We ran r²SCAN on the (311) facet of Au16CrY15 (Fm-3m) and found that its surface formation energy is 1.19 J/m².

We ran r²SCAN on the (101) facet of CuIr2La3 (Pnma) and found that its surface formation energy is 0.85 J/m².

We ran r²SCAN on the (021) facet of SnLaO (Cmcm) (remark: perhaps lowered by a distortion) and found that its surface formation energy is 0.63 J/m².

We ran r2SCAN+rVV10 on the (10-1) facet of Zr2Bi5O12 (C2/m) and found that its surface formation energy is 0.48 J/m².

When the (102) facet of CuInTe2 (copper indium telluride) (I-42d) is calculated with r²SCAN, the surface formation energy is 0.38 J/m².

We ran r2SCAN+rVV10 on the (001) surface of AuIn5Te8 (P-42m) (remark: may be polar) and found that its surface formation energy is 0.28 J/m².

We ran r²SCAN on the (40-1) facet of Ti2LiS4 (C2/m) and found that its surface formation energy is 0.38 J/m².

When the (101) facet of Al8In3MnSb12 (P1) is calculated with r2SCAN+rVV10, the surface formation energy is 0.68 J/m².

We ran r²SCAN on the (001) facet of Al2Ag2TeS3 (C2) and found that its surface formation energy is 0.38 J/m².

We ran r²SCAN on the (110) facet of GaZnAu (F-43m) and found that its surface formation energy is 0.94 J/m².

We ran r2SCAN+rVV10 on the (110) facet of SnHgAg2SeS3 (Cm) and found that its surface formation energy is 0.43 J/m².

We ran r²SCAN on the (201) facet of Ni3SiB (C2/m) (spin polarization neglected) and found that its surface formation energy is 1.89 J/m².